interstitial Ru in amorphous As2Se3, in the 0 charge state, mean over the most stable site of each cell by r2SCAN (remark: this method missed its lab check; a learned potential made the glass; the guest binds to a flaw of the glass in some cells) => first-neighbour distance of the Ru atom 2.38 angstrom